Calculated properties

- trigonal Bi<sub>2</sub>Cl<sub>9</sub>Fr<sub>3</sub> (space group No. 164): r2SCAN+rVV10 average partial charge on francium by Bader partitioning 0.89 e, average partial charge on bismuth by Bader partitioning 1.71 e, average partial charge on chlorine by Bader partitioning -0.68 e
- rhombohedral Co<sub>3</sub>NiTi<sub>4</sub> (space group No. 166): r2SCAN average partial charge on titanium by Bader partitioning 1.31 e, average partial charge on cobalt by Bader partitioning -1.31 e, average partial charge on nickel by Bader partitioning -1.33 e
- orthorhombic AuBa (space group No. 62): r2SCAN average partial charge on barium by Bader partitioning 1.20 e, average partial charge on gold by Bader partitioning -1.20 e
- monoclinic GeRh<sub>2</sub>Sn (space group No. 14): r2SCAN average partial charge on rhodium by Bader partitioning -0.56 e, average partial charge on tin by Bader partitioning 0.69 e, average partial charge on germanium by Bader partitioning 0.42 e
- tetragonal PtZn<sub>8</sub> (space group No. 139): r2SCAN average partial charge on platinum by Bader partitioning -1.07 e, average partial charge on zinc by Bader partitioning 0.13 e
- orthorhombic N<sub>2</sub>OTiZn<sub>2</sub> (space group No. 36): r2SCAN average partial charge on zinc by Bader partitioning 1.14 e, average partial charge on titanium by Bader partitioning 2.08 e, average partial charge on oxygen by Bader partitioning -1.31 e, average partial charge on nitrogen by Bader partitioning -1.53 e
- SrTa2O6 (space group Pnma): r2SCAN average partial charge on strontium by Bader partitioning 1.67 e, average partial charge on tantalum by Bader partitioning 3.03 e, average partial charge on oxygen by Bader partitioning -1.29 e
- monoclinic Ga<sub>5</sub>Ni<sub>2</sub>Sc<sub>4</sub> (space group No. 10): r2SCAN average partial charge on scandium by Bader partitioning 1.49 e, average partial charge on nickel by Bader partitioning -1.17 e, average partial charge on gallium by Bader partitioning -0.73 e